Compound  Case  Functional  Remark  Initial-state N 1s binding energy shift due to the defect, for a single atom 0.0 Å from the defect centre [eV]  Initial-state Si 2p binding energy shift due to the defect, for a single atom 1.7 Å from the defect centre [eV]  Initial-state Si 2p binding energy shift due to the defect, for a single atom 1.8 Å from the defect centre [eV]  Initial-state Ga 2p binding energy shift due to the defect, for a single atom 2.0 Å from the defect centre [eV]  Initial-state N 1s binding energy shift due to the defect, for a single atom 2.6 Å from the defect centre [eV]  Mean initial-state N 1s core-electron binding energy shift (ΔCEBE) induced by the defect on 2 atoms lying 2.9 Å from its centre [eV]
polar-oriented GaN with Si₃N₄ overlayers  N dangling bond (backed by two Si and one Ga) (charge -1; 1.3 Å into the amorphous Si3N4 from the interface at the Ga face (0001) of GaN; nearest its centre are N at 0.0 Å, Si at 1.7 Å and Si at 1.8 Å) in a stack  PBEsol on HSE06 geometries  atoms' shifts narrowly missed their lab check; one small model of the interface  -1.70  -0.71  -0.84  -0.73  -0.60  -0.51